tungsten-doped rutile GeO2 (P42/mnm), 2.08% Ge-site substitution, 7.5×10²⁰ cm⁻³, periodic array of neutral dopants, at the undoped r2SCAN lattice, site symmetry mmm, no spin-orbit coupling | r2SCAN meta-GGA (remark: not checked against measurements; another form is close in energy, and other methods may prefer it; dopant states pin the Fermi level, so the carrier count is an estimate) | mean energy of the second-lowest majority-spin tungsten d level in the conduction band above the valence band maximum: 3.61 eV | lowest energy of the second-lowest majority-spin W d-like level lying in the conduction band, measured from the valence-band maximum: 3.60 eV | top of the second-lowest spin-majority W d sub-band lying in the conduction band relative to the valence band maximum: 3.61 eV | fractional occupancy of the second-lowest W d-derived level in the conduction band, majority spin: 0.0 % | second-lowest majority-spin W d conduction-band level weight on W: 76 %